Computed values

[r2SCAN+D3(BJ)-ATM] Cu₂Al(001) surface (I4₁/amd), film thickness 5.6 Å: WF = 4.43 eV
[evGW0@r2SCAN] InAl3GaSb5 (Cm): strong-absorption edge at α = 10 × 10⁴ cm⁻¹ = 2.467 eV, R at 589 nm = 35.43 %, refractive index at 589 nm = 3.930, refractive index at 193 nm = 0.999, imaginary refractive index (193 nm) = 2.564